Relaxed structures from a DFT study of W on Zn's site in MgZnSe2 (P-4m2)

They can include metastable forms and reference structures, such as a clean host or a free molecule. Learned potentials proposed many of the starting structures, and made any amorphous part.

A periodic cell (Mg12Se24WZn11, atomic moments summing to 3.2 μB), relaxed in r2SCAN+rVV10 with forces of up to 0.18 eV/Å left:
48
Lattice="-4.0806 -8.1612 -5.8158 4.0806 -8.1612 5.8158 -8.1612 4.0806 5.8158" pbc="T T T"
Mg -4.053 -8.138 -5.75
Zn -6.103 -6.12 -2.933
W -1.816 -5.944 -2.574
Se -2.02 -8.298 -1.591
Se -6.095 -8.179 -1.561
Se -2.017 -12.257 -1.501
Se -6.149 -4.075 -1.547
Se -2.163 -3.743 -1.399
Mg 0.011 -12.25 0.043
Mg -4.067 -12.245 0.008
Mg -4.062 -8.174 -0.037
Mg -8.179 -4.159 -0.026
Mg -4.208 -4.065 0.08
Se -4.081 -10.194 1.517
Se -0.031 -10.141 1.482
Se -8.104 -6.185 1.505
Se -4.051 -6.151 1.522
Se -8.085 -2.15 1.549
Se 0.034 -2.103 1.475
Se 0.081 -14.256 1.609
Se 0.001 -6.135 1.556
Se -4.052 -2.021 1.558
Zn -10.171 -6.241 2.824
Zn -6.116 -10.21 2.905
Zn -2.043 -10.184 2.898
Zn -6.086 -6.171 2.921
Zn -2.029 -6.136 2.942
Zn -1.973 -2.068 2.882
Zn -6.057 -2.058 2.954
Se -6.14 -12.246 4.291
Se -6.113 -8.195 4.319
Se -2.052 -8.18 4.326
Se 2.066 -8.086 4.336
Se -6.079 -4.121 4.292
Se -2.019 -4.088 4.296
Se -6.113 -0.008 4.297
Mg -8.163 -4.013 5.747
Mg -8.199 -0.093 5.749
Mg 0.003 -8.162 5.827
Mg -4.052 -4.111 5.824
Mg -4.047 -0.047 5.784
Mg -4.089 -8.215 5.863
Se -0.004 -6.12 7.349
Se -4.074 -2.063 7.338
Se -4.09 -6.145 7.36
Zn -6.171 -5.917 8.644
Zn -2.04 -6.129 8.74
Zn -6.105 -2.019 8.73

A periodic cell (Mg12Se24WZn11, charge -3, atomic moments summing to 2.4 μB), relaxed in r2SCAN+rVV10 with forces of up to 0.19 eV/Å left:
48
Lattice="-4.0806 -8.1612 -5.8158 4.0806 -8.1612 5.8158 -8.1612 4.0806 5.8158" pbc="T T T"
Se -3.933 -6.159 -4.121
Zn -6.062 -6.14 -2.936
W -1.872 -6.198 -2.218
Se -2.053 -8.71 -1.717
Se -2.163 -3.705 -1.651
Se -6.01 -8.199 -1.57
Se -6.069 -4.067 -1.556
Se -1.893 -12.305 -1.406
Mg -3.831 -7.848 -0.184
Mg -0.278 -7.749 -0.177
Mg -0.244 -4.518 -0.211
Mg -4.002 -12.153 0.025
Mg -8.108 -4.108 -0.042
Mg -3.995 -4.057 0.03
Mg -12.091 -4.131 0.134
Mg 0.127 -12.232 0.182
Se -0.001 -2.308 1.332
Se -0.032 -9.977 1.401
Se -8.058 -6.216 1.401
Se -8.362 -2.073 1.365
Se -4.016 -10.038 1.472
Se -4.056 -6.071 1.643
Se -4.111 -2.064 1.599
Se 0.146 -6.121 1.771
Zn -10.191 -6.493 2.628
Zn -1.997 -2.061 2.745
Zn -6.025 -10.172 2.876
Zn -1.976 -10.162 2.883
Zn -6.129 -6.095 2.965
Zn -1.968 -6.093 2.975
Zn -7.393 -2.062 3.627
Se -6.077 -12.242 4.24
Se -6.097 -8.162 4.309
Se -1.962 -8.155 4.347
Se -1.967 -4.023 4.326
Se -6.129 0.023 4.287
Se 2.175 -8.151 4.414
Se -6.158 -4.12 4.369
Mg -4.025 -0.078 5.678
Mg -4.034 -8.175 5.817
Mg -4.068 -4.03 5.753
Mg 0.086 -8.247 5.902
Se -4.031 -6.075 7.266
Se 0.035 -6.088 7.318
Se -4.028 -2.032 7.347
Zn -6.145 -5.868 8.551
Zn -2.027 -6.15 8.714
Zn -5.984 -2.067 8.886

A periodic cell (Mg24Se48WZn23, charge +2, atomic moments summing to 1.7 μB), relaxed in r2SCAN+rVV10 with forces of up to 0.13 eV/Å left:
96
Lattice="0 8.1612 11.6317 8.1612 -12.2419 0 8.1612 12.2419 0" pbc="T T T"
Mg 8.169 4.089 0.004
Mg 12.237 4.09 0.004
Se 8.15 -6.121 1.518
Se 4.101 -2.035 1.521
Se 8.169 -2.044 1.523
Se 12.239 -2.042 1.522
Se 8.165 2.037 1.518
Se 12.24 2.039 1.518
Se 4.101 6.123 1.519
Se 8.17 6.125 1.524
Se 12.239 6.126 1.525
Se 8.148 10.208 1.519
Se 8.185 -10.199 1.558
Se 4.052 2.045 1.565
Zn 10.206 -5.99 2.804
Zn 10.204 10.07 2.801
Zn 6.102 -6.101 2.897
Zn 6.149 -2.063 2.901
Zn 10.203 -2.03 2.899
W 2.037 2.042 2.913
Zn 10.203 2.042 2.93
Zn 6.148 6.142 2.899
Zn 10.204 6.112 2.903
Zn 6.098 10.18 2.898
Zn 6.253 2.039 3.005
Zn 14.152 2.039 3.005
Se 2.038 0.02 4.249
Se 6.123 -4.083 4.286
Se 10.205 -4.081 4.292
Se 6.12 -0.016 4.287
Se 10.202 -0.003 4.287
Se 14.284 -0.017 4.287
Se 2.042 4.062 4.256
Se 6.123 4.096 4.288
Se 10.204 4.086 4.293
Se 14.286 4.097 4.288
Se 6.126 8.161 4.285
Se 10.204 8.163 4.293
Mg 8.156 -4.077 5.811
Mg 8.177 0.003 5.823
Mg 12.227 0.003 5.823
Mg 8.177 4.088 5.832
Mg 12.23 4.087 5.832
Mg 4.092 8.166 5.81
Mg 8.156 8.155 5.815
Mg 12.25 8.155 5.815
Mg 4.148 0.009 5.871
Mg 4.155 4.071 5.877
Mg 16.251 4.071 5.88
Mg 8.091 12.247 5.875
Se 8.174 -6.114 7.338
Se 8.161 -2.041 7.333
Se 8.156 2.039 7.339
Se 12.251 2.039 7.34
Se 4.076 6.128 7.337
Se 8.168 6.128 7.343
Se 12.241 6.127 7.342
Se 4.087 10.201 7.333
Se 8.173 10.196 7.339
Se 12.232 10.2 7.335
Se 4.076 2.038 7.365
Se 8.169 14.277 7.366
Zn 6.125 -2.038 8.706
Zn 10.205 -2.036 8.69
Zn 6.14 2.044 8.74
Zn 10.203 2.061 8.702
Zn 2.045 6.106 8.721
Zn 6.13 6.119 8.713
Zn 10.204 6.122 8.727
Zn 14.278 6.119 8.712
Zn 6.119 10.202 8.71
Zn 10.203 10.199 8.735
Zn 6.104 14.285 8.741
Zn 10.204 14.282 8.758
Se 6.114 -0.013 10.107
Se 10.206 -0.003 10.081
Se 2.043 4.087 10.112
Se 6.119 4.087 10.101
Se 10.204 4.077 10.102
Se 14.288 4.087 10.101
Se 2.046 8.171 10.084
Se 6.126 8.169 10.101
Se 10.204 8.163 10.105
Se 14.28 8.172 10.096
Se 6.132 12.23 10.11
Se 10.204 12.237 10.11
Mg 8.172 0.071 11.564
Mg 4.088 4.069 11.62
Mg 8.162 4.097 11.611
Mg 12.244 4.098 11.611
Mg 4.079 8.099 11.572
Mg 8.169 8.151 11.626
Mg 12.239 8.152 11.626
Mg 4.075 12.312 11.57
Mg 8.157 16.31 11.619
Mg 8.168 20.337 11.563

A periodic cell (Mg24Se48WZn23, atomic moments summing to 3.2 μB), relaxed in r2SCAN+rVV10:
96
Lattice="0 8.1612 11.6317 8.1612 -12.2419 0 8.1612 12.2419 0" pbc="T T T"
Mg 8.132 -8.159 0.018
Mg 4.075 -4.079 0
Mg 8.146 -4.083 0.004
Mg 12.237 -4.065 0.006
Mg 0.028 -0.005 0.042
Mg 12.238 4.085 0
Mg 4.016 0.011 0.056
Se 8.153 -6.119 1.537
Se 4.082 -2.054 1.545
Se 8.165 -2.041 1.528
Se 12.238 -2.03 1.532
Se 8.234 2.04 1.512
Se 12.213 2.039 1.515
Se 4.388 2.102 1.468
Se 4.079 6.142 1.532
Se 8.164 6.115 1.528
Se 12.229 6.122 1.529
Se 8.143 10.174 1.53
Se 7.995 -10.211 1.562
W 2.147 1.819 2.588
Zn 6.107 -6.115 2.91
Zn 10.195 -6.133 2.924
Zn 6.13 -2.042 2.911
Zn 10.201 -2.042 2.913
Zn 10.225 2.028 2.93
Zn 6.124 6.133 2.902
Zn 10.197 6.096 2.918
Zn 10.191 10.123 2.886
Zn 6.112 10.2 2.915
Zn 6.317 2.091 2.998
Zn 14.156 2.058 2.976
Se 2.048 4.005 4.188
Se 6.119 -4.077 4.295
Se 10.195 -4.081 4.29
Se 6.126 0.007 4.286
Se 10.194 -0.007 4.307
Se 14.243 -0.003 4.304
Se 6.141 4.123 4.326
Se 10.197 4.062 4.31
Se 14.254 4.102 4.318
Se 10.198 8.123 4.307
Se 6.111 8.163 4.294
Se 10.149 12.171 4.26
Mg 8.161 -4.087 5.822
Mg 4.066 0.018 5.788
Mg 8.153 -0.008 5.832
Mg 12.221 -0.014 5.846
Mg 0.034 4.087 5.76
Mg 4.039 4.082 5.774
Mg 4.067 8.153 5.819
Mg 8.149 8.158 5.82
Mg 12.243 8.158 5.824
Mg 8.115 12.245 5.824
Mg 8.168 4.105 5.856
Mg 12.226 4.097 5.853
Se 8.16 -6.134 7.332
Se 4.074 2.048 7.322
Se 8.168 2.039 7.347
Se 4.074 6.107 7.332
Se 8.156 10.195 7.345
Se 12.237 10.217 7.325
Se 8.168 14.303 7.311
Se 8.158 -2.047 7.351
Se 12.227 2.038 7.359
Se 8.153 6.141 7.373
Se 12.24 6.136 7.369
Se 4.08 10.187 7.359
Zn 10.198 -2.051 8.73
Zn 6.114 -2.048 8.726
Zn 6.114 2.039 8.711
Zn 2.038 6.12 8.71
Zn 6.098 6.119 8.737
Zn 10.197 6.126 8.739
Zn 14.293 6.122 8.733
Zn 6.12 10.181 8.742
Zn 10.202 10.204 8.717
Zn 6.133 14.299 8.702
Zn 10.2 14.292 8.706
Zn 10.192 2.029 8.752
Se 6.113 -0.001 10.099
Se 10.197 -0.023 10.142
Se 2.038 4.082 10.102
Se 6.111 4.068 10.105
Se 10.194 4.08 10.117
Se 14.275 4.075 10.108
Se 6.082 8.146 10.126
Se 2.027 8.155 10.101
Se 10.197 8.17 10.106
Se 14.302 8.16 10.114
Se 6.154 12.258 10.079
Se 10.212 12.254 10.088
Mg 8.144 8.152 11.622
Mg 12.247 8.158 11.624
Mg 8.182 12.246 11.628
Mg 4.127 12.32 11.589
Mg 8.156 16.312 11.626

A periodic cell (Mg24Se48WZn23, charge -1, atomic moments summing to 3.7 μB), relaxed in r2SCAN+rVV10:
96
Lattice="0 8.1612 11.6317 8.1612 -12.2419 0 8.1612 12.2419 0" pbc="T T T"
Mg 4.055 -4.079 0.013
Mg 8.13 -4.083 0.017
Mg 12.233 -4.084 0.016
Mg 8.104 0.005 0.002
Mg 12.242 0.004 0.006
Mg 12.245 4.08 -0.001
Mg 8.148 8.162 0.015
Mg 8.229 -8.202 0.086
Mg 0.056 0.028 0.082
Mg 3.959 0.043 0.093
Mg 4.003 4.057 0.069
Se 7.751 -10.208 1.519
Se 8.132 -6.11 1.548
Se 4.07 -2.056 1.548
Se 8.155 -2.031 1.538
Se 12.232 -2.034 1.538
Se 8.216 2.048 1.524
Se 12.153 2.046 1.53
Se 4.457 2.054 1.515
Se 4.063 6.135 1.548
Se 8.146 6.114 1.538
Se 12.206 6.114 1.538
Se 8.152 10.182 1.55
W 2.023 2.033 2.281
Zn 6.085 -6.125 2.918
Zn 10.175 -6.14 2.943
Zn 6.114 -2.037 2.919
Zn 10.195 -2.034 2.926
Zn 10.183 2.043 2.949
Zn 6.103 6.114 2.919
Zn 10.175 6.114 2.935
Zn 6.114 10.203 2.921
Zn 6.313 2.044 3.035
Zn 14.06 2.04 3.042
Zn 10.197 10.217 2.951
Se 2.036 0.067 4.192
Se 2.013 4.004 4.178
Se 6.096 -4.083 4.305
Se 10.184 -4.072 4.306
Se 6.14 -0.024 4.346
Se 10.195 0.001 4.326
Se 14.247 -0.029 4.349
Se 6.123 4.109 4.348
Se 10.171 4.082 4.333
Se 14.225 4.109 4.347
Se 10.183 8.149 4.319
Se 6.108 8.157 4.306
Mg 8.14 -4.093 5.829
Mg 4.023 0.008 5.772
Mg 0.025 4.059 5.758
Mg 3.999 4.055 5.755
Mg 4.063 8.146 5.827
Mg 8.142 8.178 5.841
Mg 12.223 8.177 5.844
Mg 8.208 12.251 5.77
Mg 8.163 -0.02 5.873
Mg 12.224 -0.022 5.875
Mg 8.139 4.114 5.876
Mg 12.201 4.11 5.875
Se 8.135 -6.156 7.323
Se 4.068 2.039 7.326
Se 4.056 6.083 7.32
Se 8.154 14.281 7.326
Se 8.138 -2.065 7.373
Se 8.143 2.049 7.361
Se 12.234 2.048 7.362
Se 8.135 6.15 7.385
Se 12.214 6.146 7.387
Se 4.074 10.172 7.371
Se 8.141 10.228 7.352
Se 12.238 10.227 7.355
Zn 10.188 -2.066 8.733
Zn 6.09 2.026 8.74
Zn 10.187 2.042 8.738
Zn 2.016 6.099 8.697
Zn 6.071 6.134 8.746
Zn 14.279 6.129 8.747
Zn 10.188 10.213 8.717
Zn 6.13 14.269 8.734
Zn 10.192 14.282 8.705
Zn 6.104 -2.036 8.781
Zn 10.174 6.141 8.763
Zn 6.111 10.201 8.772
Se 6.148 0.018 10.143
Se 10.19 -0.005 10.084
Se 2.021 4.072 10.106
Se 6.093 4.078 10.114
Se 10.182 4.083 10.127
Se 14.273 4.075 10.115
Se 2.014 8.124 10.08
Se 6.043 8.148 10.14
Se 14.306 8.147 10.141
Se 10.176 8.184 10.131
Se 6.077 12.257 10.133
Se 10.192 12.253 10.106
Mg 8.137 12.244 11.628

A periodic cell (Mg24Se48WZn23, charge +1, atomic moments summing to 2.5 μB), relaxed in r2SCAN+rVV10:
96
Lattice="0 8.1612 11.6317 8.1612 -12.2419 0 8.1612 12.2419 0" pbc="T T T"
Se 8.144 -6.126 1.518
Se 4.095 -2.039 1.522
Se 8.164 -2.047 1.516
Se 12.237 -2.044 1.517
Se 8.205 2.038 1.499
Se 12.193 2.039 1.501
Se 4.097 6.123 1.517
Se 8.166 6.124 1.52
Se 12.235 6.126 1.521
Se 8.142 10.201 1.518
Se 8.008 -10.211 1.582
Se 4.211 2.043 1.594
Zn 10.2 -6.039 2.833
W 2.023 2.043 2.814
Zn 10.199 10.124 2.834
Zn 6.1 -6.112 2.903
Zn 6.141 -2.055 2.905
Zn 10.2 -2.036 2.897
Zn 10.199 2.038 2.925
Zn 6.138 6.131 2.901
Zn 10.2 6.115 2.904
Zn 6.101 10.187 2.903
Zn 6.293 2.041 2.982
Zn 14.102 2.033 2.99
Se 2.031 -0.006 4.243
Se 2.047 4.09 4.246
Se 6.121 -4.084 4.288
Se 10.2 -4.083 4.286
Se 6.146 -0.015 4.291
Se 10.198 -0.008 4.29
Se 14.249 -0.02 4.297
Se 6.15 4.096 4.294
Se 10.202 4.082 4.293
Se 14.258 4.091 4.293
Se 6.117 8.159 4.286
Se 10.197 8.166 4.287
Mg 8.156 -4.084 5.815
Mg 4.115 0.015 5.804
Mg 8.177 -0.013 5.837
Mg 12.214 -0.016 5.841
Mg 4.124 4.077 5.816
Mg 8.181 4.082 5.842
Mg 12.223 4.079 5.84
Mg 16.286 4.072 5.813
Mg 4.08 8.159 5.813
Mg 8.152 8.158 5.812
Mg 12.242 8.159 5.811
Mg 8.114 12.249 5.816
Se 8.176 -6.128 7.332
Se 4.075 2.042 7.325
Se 4.066 6.118 7.333
Se 8.161 6.128 7.344
Se 12.24 6.126 7.341
Se 8.163 10.207 7.323
Se 12.232 10.214 7.313
Se 8.163 14.282 7.328
Se 8.169 -2.055 7.351
Se 8.168 2.029 7.352
Se 12.234 2.028 7.354
Se 4.069 10.186 7.354
Zn 10.2 -2.051 8.738
Zn 6.112 -2.037 8.698
Zn 6.122 2.04 8.714
Zn 10.201 2.031 8.745
Zn 2.041 6.118 8.732
Zn 6.115 6.119 8.709
Zn 10.202 6.119 8.721
Zn 14.286 6.116 8.705
Zn 6.123 10.199 8.709
Zn 10.201 10.207 8.707
Zn 6.118 14.281 8.719
Zn 10.201 14.288 8.713
Se 6.103 -0.008 10.095
Se 10.201 -0.023 10.142
Se 2.039 4.078 10.101
Se 6.112 4.079 10.091
Se 10.199 4.078 10.107
Se 14.287 4.08 10.092
Se 2.04 8.163 10.136
Se 6.123 8.164 10.097
Se 10.201 8.168 10.084
Se 14.27 8.168 10.085
Se 6.134 12.234 10.099
Se 10.201 12.249 10.082
Mg 8.13 0.018 11.61
Mg 4.08 4.076 11.618
Mg 8.15 4.084 11.613
Mg 12.246 4.088 11.613
Mg 4.103 8.144 11.619
Mg 8.171 8.149 11.616
Mg 16.291 8.132 11.603
Mg 12.228 8.151 11.616
Mg 4.107 12.264 11.616
Mg 8.176 12.252 11.621
Mg 12.225 12.252 11.623
Mg 8.157 16.315 11.617

A periodic cell (Mg24Se48WZn23, charge +3, atomic moments summing to 0.9 μB), relaxed in r2SCAN+rVV10 with forces of up to 0.15 eV/Å left:
96
Lattice="0 8.1612 11.6317 8.1612 -12.2419 0 8.1612 12.2419 0" pbc="T T T"
Mg 8.168 4.093 0.01
Mg 12.237 4.096 0.011
Se 8.133 -6.13 1.503
Se 8.172 -2.053 1.516
Se 12.236 -2.052 1.514
Se 4.115 -2.027 1.511
Se 8.176 2.036 1.512
Se 12.232 2.038 1.511
Se 4.117 6.114 1.504
Se 8.174 6.13 1.526
Se 12.236 6.132 1.527
Se 8.132 10.215 1.508
Se 8.191 -10.193 1.618
Se 4.048 2.045 1.627
Zn 10.205 -5.913 2.733
Zn 10.203 9.991 2.737
Zn 6.089 -6.09 2.897
Zn 6.164 -2.075 2.897
Zn 10.204 -2.026 2.893
W 2.035 2.046 2.911
Zn 10.204 2.04 2.931
Zn 10.204 6.105 2.909
Zn 6.16 6.153 2.897
Zn 6.083 10.168 2.893
Zn 6.345 2.045 3.075
Zn 14.068 2.045 3.068
Se 2.043 0.029 4.193
Se 2.038 4.057 4.197
Se 6.121 -4.083 4.29
Se 10.205 -4.074 4.29
Se 6.12 -0.029 4.296
Se 10.202 -0.005 4.282
Se 14.285 -0.03 4.293
Se 6.125 4.114 4.305
Se 10.203 4.08 4.292
Se 14.285 4.114 4.304
Se 6.127 8.16 4.288
Se 10.204 8.155 4.299
Mg 8.155 -4.078 5.805
Mg 8.183 0 5.824
Mg 12.221 -0.001 5.822
Mg 8.186 4.093 5.841
Mg 12.221 4.09 5.84
Mg 4.092 8.164 5.803
Mg 8.155 8.153 5.818
Mg 12.251 8.152 5.818
Mg 4.177 0.017 5.914
Mg 4.182 4.066 5.918
Mg 16.223 4.065 5.923
Mg 8.062 12.255 5.914
Se 8.173 -6.104 7.342
Se 8.155 -2.044 7.322
Se 8.155 2.038 7.336
Se 12.252 2.037 7.336
Se 4.075 6.137 7.34
Se 8.17 6.129 7.349
Se 12.241 6.126 7.348
Se 4.096 10.197 7.321
Se 8.182 10.19 7.342
Se 12.226 10.192 7.34
Se 4.067 2.041 7.396
Se 8.177 14.278 7.396
Zn 6.125 -2.035 8.698
Zn 10.207 -2.04 8.651
Zn 6.152 2.046 8.747
Zn 10.203 2.069 8.689
Zn 2.044 6.101 8.718
Zn 6.134 6.121 8.709
Zn 10.205 6.12 8.735
Zn 14.274 6.12 8.711
Zn 6.123 10.203 8.7
Zn 6.092 14.286 8.748
Zn 10.204 10.196 8.751
Zn 10.203 14.282 8.803
Se 10.205 -0.014 10.047
Se 6.104 -0.017 10.104
Se 2.042 4.1 10.125
Se 6.12 4.09 10.095
Se 10.203 4.071 10.097
Se 14.287 4.088 10.094
Se 2.046 8.182 10.059
Se 6.137 8.174 10.095
Se 10.205 8.159 10.11
Se 14.271 8.179 10.091
Se 6.141 12.223 10.106
Se 10.204 12.229 10.127
Mg 8.179 0.094 11.517
Mg 0.012 8.073 11.521
Mg 4.076 8.077 11.528
Mg 4.067 12.337 11.521
Mg 4.095 4.071 11.617
Mg 8.161 4.094 11.598
Mg 12.245 4.094 11.598
Mg 8.172 8.144 11.627
Mg 12.237 8.147 11.627
Mg 8.149 16.31 11.616

A periodic cell (Mg12Se24WZn11, charge +1, atomic moments summing to 2.5 μB), relaxed in r2SCAN+rVV10:
48
Lattice="-4.0806 -8.1612 -5.8158 4.0806 -8.1612 5.8158 -8.1612 4.0806 5.8158" pbc="T T T"
Zn -6.199 -6.108 -2.83
W -2.044 -6.101 -2.811
Se -2.059 -8.3 -1.609
Se -2.045 -3.919 -1.584
Se -2.032 -12.3 -1.498
Se -6.12 -8.176 -1.525
Se -6.132 -4.054 -1.5
Mg -4.103 -8.186 0.011
Mg -8.18 -4.108 0.02
Mg -4.101 -4.073 0.016
Se -4.08 -10.211 1.525
Se -0.026 -10.188 1.524
Se -8.141 -6.147 1.523
Se -4.063 -6.13 1.498
Se -0.011 -6.136 1.499
Se -0.015 -2.057 1.523
Se -4.083 -2.032 1.518
Se -0.011 -14.293 1.576
Se -8.161 -2.03 1.568
Zn -10.193 -6.294 2.836
Zn -6.125 -10.209 2.898
Zn -2.062 -10.181 2.921
Zn -6.099 -6.142 2.897
Zn -2.036 -6.121 2.902
Zn -2.049 -2.048 2.909
Zn -6.055 -2.047 2.966
Se -6.114 -12.23 4.301
Se -6.116 -8.174 4.289
Se -2.051 -8.153 4.3
Se 2.046 -8.111 4.323
Se -6.119 -4.103 4.283
Se -2.035 -4.084 4.272
Se -6.123 0.01 4.289
Mg -8.135 -8.142 5.821
Mg -4.092 -8.119 5.817
Mg -0.014 -8.144 5.818
Mg -8.159 -4.091 5.799
Mg -4.063 -4.069 5.797
Mg -0.016 -4.078 5.811
Mg -8.147 -0.007 5.818
Mg -4.074 -0.022 5.817
Mg -8.139 4.051 5.816
Se -4.06 -6.092 7.339
Se -0.001 -6.107 7.348
Se -4.079 -2.053 7.336
Zn -6.119 -5.941 8.635
Zn -2.032 -6.105 8.734
Zn -6.117 -2.047 8.7

A periodic cell (Mg12Se24WZn11, charge +3, net moment 1 μB), relaxed in HSE06:
48
Lattice="-4.0806 -8.1612 -5.8158 4.0806 -8.1612 5.8158 -8.1612 4.0806 5.8158" pbc="T T T"
W -2.053 -6.117 -2.909
Zn -6.307 -6.113 -2.738
Se -2.049 -8.132 -1.65
Se -2.06 -4.112 -1.631
Se -2.049 -12.251 -1.518
Se -6.112 -8.188 -1.524
Se -6.103 -4.034 -1.499
Mg -8.185 -4.143 -0.07
Mg -8.153 -8.17 0.004
Mg -4.174 -8.143 0.076
Mg -4.169 -4.114 0.109
Se -4.056 -10.2 1.497
Se -0.04 -10.215 1.511
Se -8.131 -6.104 1.504
Se -4.077 -2.038 1.522
Se -0.043 -2.036 1.5
Se 0.032 -14.281 1.621
Se -4.049 -6.135 1.56
Se -0.022 -6.13 1.56
Se -8.206 -2.024 1.647
Zn -10.2 -6.319 2.732
Zn -6.124 -10.195 2.825
Zn -2.075 -10.162 2.913
Zn -6.103 -6.14 2.906
Zn -2.059 -2.082 2.931
Zn -2.035 -6.129 2.976
Zn -5.927 -2.04 3.091
Se -6.102 -12.208 4.246
Se -6.116 -8.19 4.253
Se -2.032 -8.181 4.33
Se 2.031 -8.149 4.313
Se -6.138 -4.115 4.306
Se -2.049 -4.086 4.308
Se -6.126 0.04 4.302
Mg -8.134 -8.071 5.714
Mg -4.104 -8.059 5.732
Mg -0.005 -8.153 5.839
Mg -4.075 -4.078 5.82
Mg -0.018 -4.068 5.808
Mg -8.092 -4.056 5.887
Mg -8.083 -0.041 5.885
Se -4.058 -6.128 7.342
Se 0.023 -6.104 7.328
Se -4.099 -2.041 7.321
Zn -6.125 -5.925 8.568
Zn -2.007 -6.098 8.706
Zn -6.104 -2.041 8.712
Mg -4.04 -4.175 11.525

A periodic cell (Mg12Se24WZn11, charge +2, net moment 2 μB), relaxed in HSE06:
48
Lattice="-4.0806 -8.1612 -5.8158 4.0806 -8.1612 5.8158 -8.1612 4.0806 5.8158" pbc="T T T"
W -2.048 -6.119 -2.904
Zn -6.235 -6.117 -2.804
Se -2.053 -8.154 -1.582
Se -2.052 -4.086 -1.573
Se -2.046 -12.248 -1.513
Se -6.122 -8.18 -1.524
Se -6.113 -4.05 -1.513
Mg -4.148 -8.152 0.046
Mg -8.175 -4.128 -0.04
Mg -4.142 -4.105 0.059
Se -4.068 -10.201 1.507
Se -0.025 -10.206 1.518
Se -8.14 -6.117 1.513
Se -4.061 -6.131 1.54
Se -0.012 -6.128 1.543
Se -4.084 -2.041 1.512
Se -0.036 -2.039 1.513
Se 0.011 -14.279 1.562
Se -8.183 -2.031 1.577
Zn -10.202 -6.242 2.795
Zn -6.122 -10.197 2.863
Zn -2.064 -10.172 2.911
Zn -6.105 -6.136 2.908
Zn -2.037 -6.125 2.946
Zn -2.063 -2.068 2.925
Zn -6.009 -2.042 3.019
Se -6.107 -12.222 4.269
Se -6.113 -8.177 4.275
Se -2.037 -8.169 4.317
Se 2.035 -8.15 4.311
Se -6.128 -4.104 4.301
Se -2.048 -4.085 4.304
Se -6.123 0.025 4.297
Mg -0.007 -8.157 5.827
Mg -8.14 -8.099 5.756
Mg -4.093 -8.094 5.772
Mg -4.076 -4.074 5.819
Mg -0.015 -4.067 5.809
Mg -4.079 -0.009 5.82
Mg -8.133 4.02 5.756
Mg -8.114 -4.064 5.855
Mg -8.109 -0.025 5.858
Se -4.055 -6.118 7.34
Se 0.017 -6.109 7.32
Se -4.089 -2.04 7.329
Zn -6.115 -5.997 8.623
Zn -2.011 -6.105 8.716
Zn -6.11 -2.039 8.713

A periodic cell (Mg12Se24WZn11, net moment 4 μB), relaxed in HSE06 with forces of up to 0.13 eV/Å left:
48
Lattice="-4.0806 -8.1612 -5.8158 4.0806 -8.1612 5.8158 -8.1612 4.0806 5.8158" pbc="T T T"
Zn -6.226 -6.098 -2.834
Se -2.073 -8.216 -1.552
Se -2.02 -4.15 -1.61
Se -2.012 -12.284 -1.509
Se -6.115 -8.168 -1.509
Se -6.146 -4.062 -1.477
Mg -4.055 -12.234 0.005
Mg -8.128 -8.142 0.037
Mg -4.09 -8.136 0.014
Mg -12.178 -4.072 0.04
Mg -4.034 -4.089 -0.05
Mg -8.202 -4.053 0.07
Se -4.054 -10.188 1.517
Se 0.013 -10.189 1.504
Se -4.042 -6.099 1.525
Se 0.039 -6.114 1.492
Se 0.058 -2.067 1.504
Se -7.812 -1.964 1.454
Se -3.954 -2.049 1.494
Se -0.139 -14.293 1.564
Se -8.106 -6.113 1.555
W -10.051 -2.237 2.593
Zn -6.088 -10.189 2.907
Zn -2.017 -10.216 2.911
Zn 2.046 -10.214 2.922
Zn -10.164 -6.187 2.896
Zn -6.068 -6.107 2.93
Zn -1.986 -6.105 2.888
Zn -1.95 -2.041 2.909
Zn -5.879 -1.988 2.989
Se -6.098 -12.221 4.292
Se -6.088 -8.159 4.323
Se 2.099 -8.177 4.304
Se -1.969 -8.148 4.264
Se -6.08 -4.059 4.306
Se -2.006 -4.078 4.297
Se -6.077 0.045 4.329
Mg -8.144 -8.167 5.833
Mg 0.057 -8.156 5.812
Mg -4 -8.076 5.764
Mg -8.155 -4.065 5.786
Mg -4.041 -4.063 5.827
Mg -8.179 -0.004 5.766
Se -4.075 -6.099 7.341
Se -0.028 -6.116 7.329
Se -4.05 -2.03 7.347
Zn -2.045 -6.101 8.724
Zn -6.096 -2.074 8.726

A periodic cell (Mg12Se24WZn11, charge -1, net moment 5 μB), relaxed in HSE06 with forces of up to 0.20 eV/Å left:
48
Lattice="-4.0806 -8.1612 -5.8158 4.0806 -8.1612 5.8158 -8.1612 4.0806 5.8158" pbc="T T T"
Mg -4.02 -8.116 -5.73
Zn -2.008 -10.193 -2.85
Zn -6.35 -6.108 -2.778
Se -2.023 -8.078 -1.63
Se -2.067 -4.154 -1.629
Se -1.966 -12.242 -1.487
Se -6.134 -8.19 -1.471
Se -6.231 -4.059 -1.444
Mg -4.008 -8.144 -0.058
Mg -4.07 -4.087 -0.074
Mg -4.026 -12.255 0.006
Mg -0.043 -8.155 -0.046
Mg -0.08 -4.097 -0.048
Mg -8.161 -8.15 0.061
Mg -8.311 -4.002 0.114
Se -0.381 -14.278 1.53
Se -4.083 -10.187 1.493
Se -0.034 -10.175 1.523
Se -8.142 -6.101 1.545
Se -4.046 -6.109 1.487
Se 0.019 -6.123 1.508
Se -3.956 -2.065 1.51
Se 0.069 -2.069 1.508
Se -7.797 -2.008 1.536
W -10.211 -2.032 2.299
Zn -6.12 -10.199 2.883
Zn -2.067 -10.209 2.931
Zn -6.078 -6.099 2.878
Zn -2.016 -6.138 2.903
Zn -1.94 -2.042 2.905
Zn 1.98 -10.203 2.959
Zn 2.036 -6.125 2.953
Zn -5.89 -2.036 3.018
Se -6.117 -8.149 4.248
Se -6.155 -12.238 4.264
Se -2.082 -8.154 4.314
Se 2.063 -8.164 4.333
Se -6.079 -4.102 4.338
Se -1.998 -4.089 4.302
Se -6.112 0.017 4.358
Mg -0.01 -8.174 5.814
Mg -4.035 -4.105 5.838
Mg -8.052 -8.2 5.909
Mg -4.163 -8.198 5.874
Se -0.127 -6.135 7.342
Se -4.098 -2.055 7.343
Se -4.157 -6.129 7.351
Zn -2.14 -6.138 8.731
